Calculated properties

FeRu4Ir3 (Pmn21) | r²SCAN | average partial charge on iron by Bader partitioning: 0.72 e | average partial charge on ruthenium by Bader partitioning: 0.12 e | average partial charge on iridium by Bader partitioning: -0.40 e
Ti2TaSb (P4/mmm) | r²SCAN | magnetic moment per atom: 0.07 μB/atom
Na6P4O10·4H2O (P-1) | r²SCAN | B0: 41 GPa
Y3AsS2 (P-3m1) | r²SCAN | distance between the nearest yttrium and sulfur atoms: 2.79 Å | distance between the nearest yttrium and arsenic atoms: 2.84 Å
C26H42Si2 (P-1) | r2SCAN+rVV10 | Si-site Vzz: 4.53 ×10²¹ V/m² | ηQ(Si): 0.06
BaCuO2 (Cmcm) | r2SCAN shifted to the HSE06 gap | RI at 589 nm (along a): 1.89 | RI at 589 nm (along b): 2.08 | refractive index along the c axis at 589 nm: 3.07
SrAsSe2F (P4/nmm) | r2SCAN+rVV10 | rate of change of the band gap with pressure: -32.2 meV/GPa | theoretical bandgap volume deformation potential αV: 1.71 eV | theoretical aV (lowest direct gap): 1.71 eV | modulus of hydrostatic compression: 53.0 GPa
La4PdC (C2/c) | r²SCAN | magnetic polarization J: 0.041 T | electron spin polarisation at εF: 15 %